luzonite-type Ga0.75Al0.25As, magnesium interstitial defect, ordered alloy / r2SCAN (remark: the guest may have taken a host atom's site) / Mg–As nearest-neighbour bond length for charge 0: 2.43 Å